At the BEEF-vdW level, Ta₁₁W in #65 (+1.5% (001) biaxial strain) shows a D(E) averaged from about 0.4 eV below to about 0.4 eV above E_F of 1.253 states/eV per atom.
At the MEAM (force field) level, CoPd₂ in #71 (+1.5% (001) biaxial strain) shows a V/N of 13.6 Å³ per atom.